the aqueous cleavage of the Ti-N bond of Ti(OOH)(OH)2-NHTi(OH)3 (a cluster model of titanium nitride in peroxide) by acid hydrolysis with H3O⁺ (3 further explicit waters, etchant at 1 mol/L, hydrolysis) was studied in ωB97M-V/SMD//B3LYP-D4 (remark: this method missed its lab check; the change with temperature is unreliable; the metal has fewer neighbors than in many solids, so may react far more easily than its film; the metal may hold too few waters; ωB97M-V's barriers on metals are below measured ones; forms with a further bridge, which can be much lower, were left out), where its Gibbs energy barrier at 80 °C (largest rise from the reactants or any minimum reached first) equals 38.8 kJ/mol, its log10 of the Eyring rate per bond in s⁻¹ (80 °C, 1 mol/L of etchant) equals 7.1, its Gibbs energy barrier at 160 °C (largest rise from the reactants or any minimum reached first) equals 51.3 kJ/mol and its log10 of the Eyring rate per bond in s⁻¹ (160 °C, 1 mol/L of etchant) equals 6.8.
the gas-phase dissociative electron attachment e⁻ + OsMe4 → OsMe3⁻ + CH3 was studied in r2SCAN-D4//ωB97X-D3(BJ) (remark: not checked against measurements), where its thermochemical threshold energy at 0 K equals 2.16 eV.
P at an interstitial site in zincblende Ge0.5Si0.5 (F-43m) (ordered approximant, net defect charge +1 e, 1×10²⁶ defects/m³, e-ph scattering omitted) was studied in r2SCAN + T-matrix and Boltzmann transport (remark: this method missed its lab check on dopants that give free carriers; the real, disordered material conducts heat much less well; rough, as an atom is too loosely held to be harmonic), where its lattice thermal conductivity at 300 K (with only the defect's force-constant change, as if it had no mass) equals 47.6 W/(m K).
AlCl3 adsorbed on 4H-SiC(000-1), with one H on each top C atom (coverage 1.02 per nm², intact) was studied in rev-vdW-DF2//r2SCAN+rVV10 (remark: not checked against measurements; counts from the monomer, though the vapour can be largely dimers), where its adsorption energy (negative if bound) equals -0.45 eV.
zinc- and tungsten-codoped wurtzite GaN, with 6.25% and 2.08% of cation sites occupied, respectively (zero pressure, one Ga44Zn3WN48 SQS) was studied in HSE06 (remark: not checked against measurements), where its electromechanical coupling kt² equals 1.3 %.
the Rh + Hg system (two neutral atoms in free space) (lowest-energy state found, μ > 0 for Hg(δ+) polarity) was studied in scalar-relativistic r2SCAN, where its dipole moment (1.5 Å apart) equals -0.76 D, its dipole moment (1.6 Å apart) equals -0.83 D, its dipole moment (1.8 Å apart) equals -0.84 D, its dipole moment (2 Å apart) equals -0.67 D, its dipole moment (2.2 Å apart) equals -0.63 D and its dipole moment (2.4 Å apart) equals -0.64 D.
Within r2SCAN+rVV10, a free-standing (112) film of 5 cation layers cut from tetragonal (P42/nmc) ZrO2 (indexed on a 3.6 × 3.6 × 5.2 Å cell, bare, held to its symmetry) (remark: not checked against measurements; keeps its phase only while its symmetry is held) is found to have a mean cation Bader charge in cation layer 1 (counted from the surface, mean of both faces) of 2.59 e, a mean cation Bader charge in cation layer 2 (counted from the surface, mean of both faces) of 2.68 e and a mean cation Bader charge in cation layer 3 (counted from the surface, mean of both faces) of 2.70 e.
Within ωB97M-V without VV10//ωB97X-D3(BJ), gaseous AlF3(OMe2) (name: (dimethyl ether)trifluoroaluminium) is found to have a dipole moment of 6.16 D.
La5Ru3Al2 (I213) (DFT-r2SCAN optimised crystal structure) was studied in r2SCAN + SOC, where its product ρλ of resistivity and mean free path (constant mean free path) equals 31.6 ×10⁻¹⁶ Ω m².
gaseous PH(tBu) (name: (tert-butyl)hydridophosphorus) was studied in PBE0-D3(BJ)//ωB97X-D3(BJ) (remark: not checked against measurements), where its vertical ionization energy equals 8.60 eV, its adiabatic ionization energy (the cation is rearranged) equals 6.66 eV, its vertical electron affinity equals 0.88 eV, its adiabatic electron affinity equals 0.97 eV and its anion vertical detachment energy equals 0.99 eV.
The etch step (*Ge)2(*SiF)SiF + F2(g) → (*Ge)2SiF2 + *SiF2 (F2 breaking the Si-Si dimer bond; Ge in place of two of the site's Si neighbours) on Si(100)-(2×1) slab fully F-capped at the dimers, one F per dimer atom (1.18 nm² surface cell) was studied in HSE06-D3(BJ)//r2SCAN+rVV10 (remark: not checked against measurements), where its reaction energy (from the separated reactants to the product) equals -8.26 eV.
Within HSE06 + transition-state theory with r2SCAN prefactors, interstitial H in amorphous In-Ga-Zn oxide (In:Ga:Zn = 1:1:4) (mean over sites) (remark: a learned potential made the glass; not checked against measurements) is found to have a log10 of the lowest-barrier hop's rate per second (charge +1, the proton moves to another O, at 100 °C) of 5.8, a log10 of the lowest-barrier hop's rate per second (charge +1, the proton moves to another O, at 250 °C) of 7.9 and a log10 of the lowest-barrier hop's rate per second (charge +1, the proton moves to another O, at 400 °C) of 9.1.
a free-standing (110) film of 6 cation layers cut from tetragonal (P42/nmc) HfO2 (indexed on a 3.6 × 3.6 × 5.2 Å cell, with 2 HCl taken up on each face per 26 Å² cell) was studied in r2SCAN+rVV10 (remark: not checked against measurements; it may have no barrier to the lower form; the bare film was held to its symmetry; only metastable), where its energy change from the bare film (per HCl taken up, negative if favorable) equals -1.827 eV.
Within PBE0-D3(BJ)//ωB97X-D3(BJ), the gas-phase dissociative electron attachment e⁻ + BBr3(SMe2) → BBr3⁻ + Me2S (remark: not checked against measurements) is found to have a thermochemical threshold energy at 0 K of -0.04 eV.
The reaction In* + 3 Hhfac(g) → In vacancy holding 3 H + In(hfac)3(g) at a top In atom (originally bonded to 5 O) on bare (111) facet of bixbyite-structured In2O3 (1.78 nm² surface cell) was studied in rev-vdW-DF2//r2SCAN+rVV10 (remark: r2SCAN+rVV10 missed its lab check on which materials etch), where its overall reaction energy per atom removed equals -1.09 eV.
The etch step (*O)SiF3 + CF2(g) → SiF3-CF2-*O (CF2 inserting into the Si-O back bond; once the site has reacted with 2 HF) on α-cristobalite SiO2(101) surface with 4.9 single silanols/nm² (1.63 nm² surface cell) was studied in transition-state theory on r2SCAN+rVV10 (remark: this method missed its lab check on barriers), where its log10 of the rate of crossing the barrier in s⁻¹ (from the gas at 1 Torr, per free site, 25 °C) equals -6.6, its log10 of the rate of crossing the barrier in s⁻¹ (from the gas at 1 Torr, per free site, 250 °C) equals -3.8, its log10 of the rate of crossing the barrier in s⁻¹ (from the gas at 1 Torr, per free site, 600 °C) equals -2.1, its log10 of the rate constant of crossing the barrier in s⁻¹ (from the adsorbed state, 25 °C) equals -1.3, its log10 of the rate constant of crossing the barrier in s⁻¹ (from the adsorbed state, 250 °C) equals 3.9 and its log10 of the rate constant of crossing the barrier in s⁻¹ (from the adsorbed state, 600 °C) equals 6.7.
Within HSE06, a Si-on-Hf antisite defect in zircon-type HfSiO4 (charge +1, spin 1/2, about C1 symmetry, nucleus: O with 1 Si at 1.63 Å and 2 Hf at 2.13 to 2.23 Å, 2.67 Å from the atom with the most spin) (remark: a lower, rearranged state exists) is found to have an isotropic ¹⁷O hyperfine coupling a of -5.42 MHz, an axial ¹⁷O hyperfine coupling b (A∥ = a + 2b) of -7.24 MHz, a quadrupole coupling eQVzz/h of ¹⁷O of -2.58 MHz, a field-gradient asymmetry η of 0.79, a net spin on the atom (in its Voronoi cell) of 0.039 electrons and a net s spin on the atom (in its PAW sphere) of 0.001 electrons.
An O atom (bonded to Ru, and to Si of the surface; one of 3 alike) of intact adsorbed RuO4 on bare (010) surface of NiSi (space group Pnma, b < a and b < c) (areal coverage of 0.89 per square nanometer) was studied in r2SCAN on r2SCAN+rVV10 geometries (remark: the thin slab distorts; the surface is metastable, as it has a lower form; partly dissociated, with a bond stretched by over 18%; at best metastable, as a reacted form is lower), where its Bader charge of O (ground state) equals -1.28 e, its Bader charge of O (with the core hole, counting its charge) equals -0.83 e, its adsorbate's gain of Bader electrons with the core hole (which overstates the charge transfer) equals 0.66 and its range of the initial-state O 1s shifts over the like atoms (highest less lowest) equals 0.54 eV.
Within r2SCAN, an In atom (with a share of the trapped electrons; neighbours O at 2.16, 2.26, 2.29 and 2.44 Å; nearest metal Ga at 2.71 Å; 1.89 Å from the defect) at an O vacancy (charge 0; the missing O was bonded to 1 In and 2 Ga; nearest metals Ga at 1.5 Å, In at 1.9 Å, Ga at 2.4 Å, Ga at 2.7 Å and Ga at 3.5 Å) in amorphous In-Ga-O with In:Ga = 3:1 (remark: such values missed their lab check, which had only other elements; a learned potential made the glass) is found to have a quadrupole coupling C_Q of ¹¹⁵In of -236 MHz and a field-gradient asymmetry η of 0.87.
Within r2SCAN, an O atom (bonded to 1 Ga and 3 Zn; 2.82 Å from the defect) at an O vacancy (charge 0; the missing O was bonded to 4 Zn; nearest metals Zn at 1.5 Å, Zn at 1.6 Å, Zn at 2.3 Å, Zn at 2.4 Å and Zn at 3.6 Å) in amorphous Ga-Zn-O with Ga:Zn = 1:5 (remark: not checked against measurements; a learned potential made the glass; with the core hole its sign may differ) is found to have an initial-state O 1s binding-energy shift (relative to its element's mean in the defect-free film) of 0.43 eV and an initial-state O 1s binding-energy shift (relative to the same atom without the defect) of -0.11 eV.
Within HSE06 on r2SCAN+rVV10 geometries, polar orthorhombic ZrO2 (space group 29) with a cation-site Ti fraction of 6.25% ((001) thin film, in-plane biaxial strain -2%, one Zr30Ti2O64 quasirandom supercell, homogeneous ferroelectric switching along the Pbcm path in which O²⁻ penetrates the cation planes) is found to have a theoretical band gap (at the transition state) of 4.79 eV.
anatase TiO2 ((100) film at -2% biaxial strain, space group Imma) was studied in DD-PBE0 on r2SCAN+rVV10 geometries (remark: not checked against measurements), where its theoretical band gap equals 3.48 eV.
an isolated pair of neutral He and V atoms (lowest electronic state found) was studied in scalar-relativistic r2SCAN, where its highest occupied orbital energy (0.6 Å apart) equals -4.55 eV, its highest occupied orbital energy (0.7 Å apart) equals -4.46 eV, its highest occupied orbital energy (0.8 Å apart) equals -4.28 eV, its highest occupied orbital energy (0.9 Å apart) equals -4.11 eV, its highest occupied orbital energy (1 Å apart) equals -3.96 eV and its highest occupied orbital energy (1.1 Å apart) equals -2.46 eV.
the aqueous equilibrium [Ni(H2O)6]²⁺ + CH2N5⁻ ⇌ [Ni(CH2N5)(H2O)5]⁺ + H2O (ligand, in any protonation state: 5-aminotetrazolate) was studied in ωB97M-V/SMD//B3LYP-D4 with no outer waters (remark: this method missed its lab check; the method's mean absolute error on like measurements is 8.1 log units), where its log10 of the binding constant at 25 °C equals 6.4 and its standard Gibbs energy of reaction at 25 °C equals -36.4 kJ/mol.